DFT results

Formula & Space group & System & Functional & Electron work function [eV] & lab value \\
\hline
SrFe2As2 & I4/mmm & (101) surface, 7.4 Å film & PBEsol & 3.48 & - \\
(11-20)-oriented hexagonal Sc$_{2}$Al surface & P6$_{3}$/mmc & d$_{slab}$ = 7.3 Å & PBE & 3.80 & - \\
(010)-oriented orthorhombic CoNi$_{2}$Al$_{2}$ surface & Imm2 & d$_{slab}$ = 5.3 Å & PBE & 4.54 & - \\
PtCoOSe & R3m & (11-20) surface, 7.9 Å film & revPBE & 4.69 & - \\
(11-20)-oriented 2H-elemental silver surface & - & d$_{slab}$ = 4.3 Å & PBEsol & 4.41 & Ag (fcc, Fm-3m): work function 4.3 eV \\
(11-20)-oriented trigonal Fe$_{3}$Co$_{2}$Ni surface & P-3m1 & d$_{slab}$ = 8.0 Å & r²SCAN+rVV10 & 4.92 & - \\
(001)-oriented MoAlB MAB phase surface & Cmcm & d$_{slab}$ = 6.2 Å & LDA & 4.66 & - \\
ThGe2 & I41/amd & (110) surface, 5.7 Å film & PBEsol & 3.85 & - \\